Calculated properties

We ran ωB97X-D3(BJ) on the gas-phase WF₆···AlI₃ adduct formed prior to ligand exchange to WF₅I and AlFI₂ (spin multiplicity 1) and found that its W–F separation for the bond that undergoes scission in the reaction is 1.93 Å, its W–F Mayer BO (bond cleaved in the reaction) is 0.71, its Al–I separation for the bond that undergoes scission in the reaction is 2.45 Å, its Al–I Mayer BO (bond cleaved in the reaction) is 1.19, its distance between the W and I atoms that become bonded in the reaction is 4.43 Å and its MBO of the W–I bond that forms in the reaction is 0.03. We ran ωB97X-D3(BJ) on the gas-phase TS for protolytic formation of WOF₃I from WOF₄ and HI with release of HF (singlet pathway) and found that its W-F distance (breaking bond) is 2.07 Å, its MBO of the breaking W–F bond is 0.53, its H-I distance (breaking bond) is 1.89 Å, its MBO of the breaking H–I bond is 0.52, its incipient W–I bond distance is 2.96 Å and its MBO of the forming W–I bond is 0.50.